{"compound": "In-Ga-Zn oxide (amorphous, 2:1:3 metal atomic ratio)", "system": "O atom (bonded to 2 In and 2 Zn; 3.04 Å from the defect) at an O vacancy (charge +2; the missing O was bonded to 2 In and 1 Zn; nearest metals In at 2.3 Å, In at 2.5 Å, Zn at 2.8 Å, Ga at 2.9 Å and Ga at 3.0 Å)", "method": "r2SCAN", "remark": "not checked against measurements; a learned potential made the glass; without the cell's charged background, about 0.2 eV higher per unit of positive charge; with the core hole its sign may differ", "ΔE_B(O 1s, initial state) with respect to the pristine-film O average [eV]": 0.12, "initial-state O 1s core-level binding energy shift relative to the same atom in the defect-free structure [eV]": 0.21}
{"compound": "Mo", "space_group": "Im-3m", "system": "Al-B pair (Al on Mo's site and interstitial B), 108-site supercell", "method": "r2SCAN", "remark": "not checked against measurements; too high if a lone guest has a lower form; the interaction reaches far, so further shells and periodic images may matter; only an order of magnitude, with no vibrational entropy", "log10 of the equilibrium association constant K = [XY]/([X][Y]) in dilute solution at 100 °C (pair and free-solute concentrations per host atom)": 5.5, "log10 of the equilibrium association constant K = [XY]/([X][Y]) in dilute solution at 400 °C (pair and free-solute concentrations per host atom)": 3.3}